DFT results

| formula | system | theory | remark | NQCC C_Q for Ga-71 [MHz] | EFG asymmetry parameter η |
|---|---|---|---|---|---|
| amorphous InGaZnO<sub>4</sub> | Ga atom (bonded to 5 O; 3.89 Å from the defect) at an O vacancy holding one H (charge +1; as H on metal; the missing O was bonded to 2 In and 1 Zn; nearest metals In at 2.1 Å, In at 2.1 Å, Zn at 2.3 Å, Ga at 2.9 Å and Zn at 3.1 Å) | r2SCAN meta-GGA | such values missed their lab check; a learned potential made the glass; the structure isn't a minimum in HSE06 | 14.1 | 0.32 |